zinc-blende gallium monophosphide, O at the P position, charge 0, spin 1/2, about C3v symmetry, nucleus: P with 4 Ga at 2.35 to 2.36 Å, 2.36 Å from the atom with the most spin, mean of 3 alike | r2SCAN on HSE06 geometries | net spin on the atom (in its Voronoi cell) 0.053 electrons
perovskite SrTiO3, (111) film clamped to the lattice of SrNbO3, space group Cc, pseudocubic axes a ≤ b ≤ c | GGA-PBEsol (remark: not checked against measurements; omits the quantum motion that keeps real SrTiO3 non-polar) | mean polar displacement of Ti along a 0.124 Å | mean polar displacement of Ti along b 0.098 Å | mean polar displacement of Ti along c 0.097 Å
ZrO<sub>2</sub>:Sc (6.25 cat%) in the monoclinic P21/c phase with compensating V_O on 1.56% of sites, epitaxially strained to the (001) plane of the polar phase at 0% biaxial strain, in its own lowest-energy orientation, single Zr<sub>30</sub>Sc<sub>2</sub>O<sub>63</sub> SQS | HSE06 on r2SCAN+rVV10 geometries (remark: not checked against measurements) | highest filled level relative to the polar Pca21 film's (aligned at the anions) -0.09 eV | lowest empty level relative to the polar Pca21 film's (aligned at the anions) -0.01 eV
magnesium- and tantalum-codoped wurtzite AlN, with 25% and 12.5% of cation sites occupied, respectively, (0001) film, -2% epitaxial strain, one Al<sub>30</sub>Mg<sub>12</sub>Ta<sub>6</sub>N<sub>48</sub> SQS supercell | DFT-LDA (remark: the same calculation in r2SCAN+rVV10 missed its lab check) | optical permittivity perpendicular to c 5.12 | optical permittivity along c 5.55
reaction CN* → C* + N* on Al-terminated RuAl(100) | rev-vdW-DF2 | C-N distance in the transition state (breaking bond) 2.14 Å | magnitude of the transition state's imaginary frequency (rigid slab) 418 cm-1 | net Bader charge on the adsorbate in the transition state -3.20 e | zero-point correction to the forward barrier -0.03 eV
Si–O bond cleavage in Si(OSiH<sub>3</sub>)<sub>2</sub>F-OSiH<sub>3</sub> (a cluster model of SiO<sub>2</sub>) by HF together with H<sub>3</sub>O⁺ in aqueous solution, reactants plus 3 explicit H2O, preformed etchant complex conc. 1 M, associative mechanism | PBE0-D3(BJ)/SMD//B3LYP-D4 (remark: this method missed its lab check) | Gibbs energy of the reactant complex relative to the separated reactants (25 °C) 34.4 kJ/mol | Gibbs energy of the first transition state relative to the separated reactants (Si-F forms and H transfer, 25 °C) 71.8 kJ/mol | Gibbs energy of the first intermediate relative to the separated reactants (adduct, 25 °C) 63.4 kJ/mol | Gibbs energy of the second transition state relative to the separated reactants (H transfer, 25 °C) 60.1 kJ/mol | Gibbs energy of the second intermediate relative to the separated reactants (adduct, 25 °C) 57.5 kJ/mol | Gibbs energy of the product complex relative to the separated reactants (25 °C) 33.3 kJ/mol
bond-breaking step HCOOH* → COOH* + H* on oxygen-precovered molybdenum (110), 6.2 O nm⁻², in-plane cell area 1.12 nm² | harmonic transition-state theory on RPBE//rev-vdW-DF2 (remark: the barrier may be too high, as the path starts above the reactants' lowest state; the layer rearranges into a higher form than its reference, and a lower one may exist; any barrier to entering the layer is left out) | log10 of the reaction probability per collision from the gas (300 °C, if the layer doesn't block it) -5.4
Mo(NH<sub>3</sub>)F* → Mo(NH<sub>3</sub>)* + F* on the Mo/N-terminated β-Mo<sub>2</sub>N(001) surface | rev-vdW-DF2 (remark: this method missed its lab check) | activation barrier from the adsorbed reactant 0.51 eV
amorphous In-Zn mixed oxide with a molar In-to-Zn ratio of 1:3, O atom (neighbours In at 2.04 Å (which has 4 O), Zn at 2.13 Å (5 O), Zn at 2.14 Å (5 O), Zn at 2.15 Å (4 O); 2.78 Å from the defect) at an O vacancy holding one H (charge +1; as H on metal; the missing O was bonded to 1 In and 3 Zn; nearest metals In at 1.9 Å, Zn at 2.0 Å, Zn at 2.0 Å, Zn at 2.3 Å and Zn at 3.4 Å) | HSE06 on r2SCAN geometries (remark: such values missed their lab check; a learned potential made the glass; includes a lasting rearrangement of the glass) | quadrupole coupling C_Q of ¹⁷O 3.24 MHz | field-gradient asymmetry η 0.78
monoclinic HfO2 [P21/c], interstitial Fe, charge +3, spin 3/2, about Ci symmetry, nucleus: O with 4 Hf at 2.16 to 2.28 Å, 2.58 Å from the atom with the most spin, mean of 2 alike | r2SCAN on HSE06 geometries (remark: in a test radical the isotropic part was over 25% off the all-electron value) | isotropic ¹⁷O hyperfine coupling a -5.77 MHz | axial ¹⁷O hyperfine coupling b (A∥ = a + 2b) -2.25 MHz
Si<sub>0.5</sub>Ge<sub>0.5</sub>(100)(2×1) with one F per dimer atom, etch step F2(g) → F (on a further Si) + F (on its neighbour Ge and a further Si), with the surface's Ge-Si parted (the first reaction of F2 near the Ge-Ge back bond of (*Ge)2GeF2; once the site has reacted with 1 F2), surface area of 1.22 nm² per cell | HSE06-D3(BJ)//r2SCAN+rVV10 (remark: not checked against measurements; one random arrangement of the alloy) | adsorption energy before reaction (negative if bound) -0.03 eV | reaction energy (from the separated reactants to the product) -5.51 eV
Al [Fm-3m], Si on Al's site at the intrinsic stacking fault on (111) | r2SCAN (VASP) (remark: not checked against measurements) | segregation energy (on the site nearest the fault plane, negative if bound) -0.043 eV
amorphous In-Ga oxide (In:Ga = 3:1), O atom (bonded to 2 In and 1 Ga; 3.46 Å from the defect) at interstitial H (charge -1; as H on metal; nearest metals In at 1.8 Å, In at 2.0 Å, Ga at 3.3 Å, Ga at 3.4 Å and Ga at 3.5 Å) | HSE06 on r2SCAN geometries (remark: such values missed their lab check; a learned potential made the glass; usually not the lowest form at this charge; includes a lasting rearrangement of the glass) | quadrupole coupling C_Q of ¹⁷O 5.46 MHz
homogeneous gas-phase protolytic reaction between WO<sub>2</sub>Cl<sub>2</sub> and HI producing WO<sub>2</sub>ClI and HCl | ωB97M-V//ωB97X-D3(BJ) (remark: this method missed its lab check on activation energies) | activation enthalpy at 298 K (from separated reactants, singlet path) 65.6 kJ/mol
reaction Ta(Cp)* → Ta(cyclo[CCHCHCHCH])* + H* on Al-terminated Al3Ta(110) | RPBE//rev-vdW-DF2 (remark: this method puts whole depositions too far uphill) | reaction energy (each species adsorbed separately) 1.00 eV
rearranged form of bare C54-TiSi2(001), after adsorbing 15.3 H per nm², surface area of 1.57 nm² per cell | r2SCAN+rVV10 (remark: a rebuilt layer, which a real surface needn't reach) | mean Bader charge before the modification (surface Si bonded to 2 H of the added atoms) -0.59 e | mean Bader charge after the modification (surface Si bonded to 2 H of the added atoms) 0.57 e | mean length of the intact back bonds to Si, Ti before the modification (surface Si bonded to 2 H of the added atoms) 2.576 Å | mean length of the intact back bonds to Si, Ti after the modification (surface Si bonded to 2 H of the added atoms) 2.612 Å
Ba-substituted perovskite SrTiO<sub>3</sub> (1 Ba on Sr sites per 4 formula units), (001) film biaxially strained by 0%, Pm structure, pseudo-cubic cell with a ≤ b | PBEsol on r2SCAN+rVV10 geometries (remark: not checked against measurements; for one orientation of the dopants) | mean Born effective charge of Ti along a 6.93 e | mean Born effective charge of Ti along b 6.93 e | mean Born effective charge of Ti along c 7.01 e | mean Born effective charge of O along a -3.18 e | mean Born effective charge of O along b -3.18 e | mean Born effective charge of O along c -3.21 e
gaseous NiF(dmap), name: (1-dimethylamino-2-propoxo)fluoronickel | binary-encounter-Bethe (BEB) theory on Hartree-Fock orbitals with an ωB97M-V threshold (remark: not checked against measurements; its ionization threshold is unsure; Hartree-Fock's electronic state may differ from DFT's) | electron-impact ionization rate coefficient (Maxwellian electrons, kT = 2 eV) 2.7e-16 m³/s | electron-impact ionization rate coefficient (Maxwellian electrons, kT = 3 eV) 2.3e-15 m³/s | electron-impact ionization rate coefficient (Maxwellian electrons, kT = 5 eV) 1.7e-14 m³/s | electron-impact ionization rate coefficient (Maxwellian electrons, kT = 10 eV) 1e-13 m³/s
gas-phase dissociation SeH(OiPr) → Se(OiPr) + H | ωB97M-V//ωB97X-D3(BJ) (remark: not checked against measurements) | bond dissociation energy at 0 K 2.89 eV
amorphous In-Ga oxide (In:Ga = 1:5), Ga atom (bonded to 4 O; 3.94 Å from the defect) at interstitial H (charge -1; as H on metal; nearest metals Ga at 1.6 Å, In at 2.5 Å, Ga at 3.0 Å, Ga at 3.2 Å and Ga at 3.5 Å) | r²SCAN (remark: such values missed their lab check; a learned potential made the glass; usually not the lowest form at this charge; the sign means little, as η is near 1) | quadrupole coupling C_Q of ⁷¹Ga 14.6 MHz | field-gradient asymmetry η 0.93
free-standing (101)-cut membrane of rutile-structured GeO<sub>2</sub> (P42/mnm) comprising 6 cationic layers, 2×1 lateral supercell (A = 46 Å²), top and bottom surfaces each carrying 2 HCl | one-shot HSE06 on r2SCAN+rVV10 orbitals and geometries (remark: not checked against measurements; sensitive to the arrangement of H; the k-mesh can miss a band edge) | ionisation energy (mean of both faces) 8.93 eV | electron affinity (mean of both faces) 5.28 eV | calculated band gap (counting any surface states) 3.66 eV
iridium (Ir) [Fm-3m], defect pair of titanium and off-center oxygen, each replacing one iridium atom,, 108-site supercell, pair separation 4.56 Å, lattice-site separation 3.85 Å, no common host neighbors, O coordinated by 3 Ir | PBEsol on rescaled r2SCAN geometries (remark: the same calculation in r2SCAN missed its lab check on indium's pairs in Cu and Ag; may include binding to the vacancy beside O; the interaction reaches far, so further shells and periodic images may matter) | binding energy (positive if they attract) -0.158 eV
GaN(10-10) with 1 ML of NH<sub>2</sub> on Ga and 1 ML of H on N (1 ML = one per top-layer atom of that element), Hf atom (in Cl3Hf; bonded to 3 Cl, and to 2 N of the surface) of the adsorbed product of the step N-H* + HfCl4 → N-HfCl3* + HCl, adsorbed at an areal density of 1.01/nm² | r2SCAN on r2SCAN+rVV10 geometries (remark: the product may have lower forms) | Bader charge of Hf (ground state) 2.36 e | Bader charge of Hf (with the core hole, counting its charge) 2.37 e | adsorbate's gain of Bader electrons with the core hole (which overstates the charge transfer) 0.47
clean W(110), C atom (in C2H6N; bonded to 3 H and N; one of 2 alike) of the adsorbed product of the step SiMe3* → SiMe2* + Me* (earlier: SiMe3(NMe2) dissociates at its bond to NMe2), adsorbed at an areal density of 0.88/nm² | PBEsol ΔSCF on r2SCAN+rVV10 geometries (remark: not checked against measurements; the product may have lower forms) | core-level C 1s binding-energy shift (relative to C bonded to 3 H and N in gaseous SiMe3(NMe2), after adding the adsorbate-free surface's work function) -0.93 eV